Simulation summary

Calculations on electron transport in Ca(NH2)2 (space group No. 14) with r²SCAN with spin–orbit coupling yield a 600 K Seebeck coefficient when doped to 1e+18 carriers per cubic centimeter of -487 μV K⁻¹, a 600 K Seebeck coefficient when doped to 1e+19 carriers per cubic centimeter of -292 μV K⁻¹ and a 600 K Seebeck coefficient when doped to 1e+20 carriers per cubic centimeter of -120 μV K⁻¹.